H|Ge1Si1|Cl at −1.5% strain with 17×10¹² holes per cm²
functional: r²SCAN
bandgap Stark shift: 43 meV
gate-stack CET: 1.68 nm